HSE run on Cu3Au2Sn (space group C2/m, No. 12), -3% (010) biaxial strain finished: density of states within about 0.2 eV of the Fermi level = 0.239 states/eV per atom